Simulation summary

a free-standing (0001) film of 7 cation layers cut from wurtzite (P63mc) AlN, 2×2 cell, with 3 × (OH⁻ added on the positive face and H⁺ added on the negative face), doped with 1 In for Al per 33 Å² cell, dopants in the middle layers / r2SCAN+rVV10 (remark: not checked against measurements) / solution energy (taking up wurtzite InN and giving off wurtzite AlN) 0.764 eV per In